{"compound": "TiN(111) terminated by a full O overlayer where the next N plane would sit, with one H per three O", "system": "bis(ethylcyclopentadienyl)ruthenium adsorbed on a full inhibitor layer of 3-hexyne (bound by hexyne + H* → C6H11*; 3.1 per nm²), less one molecule per cell,, 1.62 nm² cell", "method": "transition-state theory on optB88-vdW//r2SCAN+rVV10", "remark": "not checked against measurements; with estimated vibrations", "log10 of the rate constant of molecular desorption in s⁻¹ (150 °C)": 10.6, "log10 of the rate constant of molecular desorption in s⁻¹ (250 °C)": 12.1, "log10 of the rate constant of molecular desorption in s⁻¹ (350 °C)": 13.1}
{"compound": "bare Ru(0001)", "system": "triethylaluminium adsorbed on a full inhibitor layer of butanethiol (bound by BuSH → C4H9S* + ½ H2; 5.7 per nm²), 1.57 nm² cell, gas at 10 Pa", "method": "transition-state theory on r2SCAN+rVV10", "remark": "not checked against measurements; with estimated vibrations", "log10 of the equilibrium fractional coverage by the intact molecule, ignoring reactions (250 °C)": -9.0}
{"compound": "dried amorphous SiO₂ surface exposing strained Si sites (free OH density 1.4 nm⁻²)", "system": "reaction O-H* + Hf(MeCp)2Me(OMe) → O-Hf(MeCp)2Me* + MeOH (Hf(MeCp)2Me(OMe) = methoxo(methyl)bis(methylcyclopentadienyl)hafnium), 1.45 nm² cell", "method": "r2SCAN+rVV10", "remark": "not checked against measurements; one patch of a glass that a learned potential made; the slab has a lower form", "reaction energy (from the separated reactants to the separated products) [eV]": -0.88}
{"compound": "NH₂/NH-terminated amorphous Si₃N₄ (4.3 NH₂/nm², 4.3 NH/nm²)", "system": "reaction [C8H17O3P]H* + HfCp(NMe2)3 → [C8H17O3P]Hf(C5H5)(NMe2)2* + HNMe2 (HfCp(NMe2)3 = (cyclopentadienyl)tris(dimethylamido)hafnium) at a full inhibitor layer of octylphosphonic acid (bound by OctPO3H2 + NH2* → PC8H18O3* + NH3; 4.3 per nm²), 1.16 nm² cell, gas at 10 Pa", "method": "transition-state theory on optB88-vdW//r2SCAN+rVV10", "remark": "not checked against measurements; from a constrained structure, not a true saddle; its edge-sharing tetrahedra may be unusually reactive; one patch of a glass that a learned potential made; the slab has a lower form; with estimated vibrations", "Arrhenius activation energy of the reaction from the adsorbed state (250 °C) [eV]": 5.82, "log10 of the rate constant of the reaction from the adsorbed state in s⁻¹ (250 °C)": -45.0, "log10 of the reaction probability per collision (250 °C)": -56.7}
{"compound": "pristine W(110)", "system": "tricarbonyl(cycloheptatriene)molybdenum adsorbed on a full inhibitor layer of butanethiol (bound by BuSH → C4H9S* + ½ H2; 6.1 per nm²), less one molecule per cell,, 1.48 nm² cell", "method": "r2SCAN+rVV10", "remark": "it binds more strongly between the inhibitors; the reference layer relaxed to a lower form", "shortest distance from the molecule's O to an inhibitor's H [Å]": 2.54, "net Bader charge of the adsorbed molecule [e]": -0.20}
{"compound": "non-crystalline HfO₂ with 6.7 surface OH groups per square nanometer", "system": "reaction O-H* + Hf(MeCp)2Me2 → O-Hf(MeCp)2Me* + CH4 (Hf(MeCp)2Me2 = dimethylbis(methylcyclopentadienyl)hafnium) at a full inhibitor layer of acetylacetone (enol) (bound by Hacac + OH* → C5H7O2* + H2O; 3.3 per nm²), less one molecule per cell,, 1.19 nm² cell", "method": "ωB97M-V//r2SCAN+rVV10", "remark": "not checked against measurements; a surface atom is drawn up, over an unknown barrier; one patch of a glass that a learned potential made", "reaction energy (from the separated reactants to the adsorbed products) [eV]": -1.02, "reaction energy (from the separated reactants to the separated products) [eV]": -0.88}
{"compound": "wurtzite CoO(0001) with 5.7 bridging OH per nm² (a model of cobalt's native oxide)", "system": "reaction O-H* + Hf(NMe2)4 → O-Hf(NMe2)3* + HNMe2 (Hf(NMe2)4 = tetrakis(dimethylamido)hafnium) at a full inhibitor layer of 3-hexyne (bound by hexyne + H* → C6H11*; 2.8 per nm²), less one molecule per cell,, 1.40 nm² cell, gas at 10 Pa", "method": "transition-state theory on r2SCAN+rVV10", "remark": "not checked against measurements; from a constrained structure, not a true saddle; the top may be a constrained point on the way into the layer; with estimated vibrations", "Arrhenius activation energy of the reaction from the adsorbed state (250 °C) [eV]": 0.55, "log10 of the prefactor of the reaction from the adsorbed state in s⁻¹ (250 °C)": 12.1, "log10 of the rate constant of the reaction from the adsorbed state in s⁻¹ (250 °C)": 6.8, "log10 of the reverse rate constant in s⁻¹ (250 °C)": 2.1, "log10 of the reaction probability per collision (250 °C)": -4.3}
{"compound": "amorphous Ta2O5 with 4.7 OH per nm², carrying the product of O-H* + MoOCl4 → O-MoOCl3* + HCl", "system": "H2 adsorbed, 1.27 nm² cell", "method": "transition-state theory on rev-vdW-DF2//r2SCAN+rVV10", "remark": "not checked against measurements; one patch of a glass that a learned potential made; the precursor's own reaction is doubtful; the slab has a lower form", "log10 of the rate constant of molecular desorption in s⁻¹ (250 °C)": 13.0, "log10 of the rate constant of molecular desorption in s⁻¹ (350 °C)": 13.0, "log10 of the rate constant of molecular desorption in s⁻¹ (450 °C)": 13.0}